DFT results

r2SCAN+U+rVV10 gives CoMn3O8 (space group R-3m) a magnetic moment per atom of 0.83 μ_B/atom.
r2SCAN+rVV10 predicts that NaInPu2Cl8 (space group P2/m) has a magnetic moment per atom of 0.00 μ_B/atom.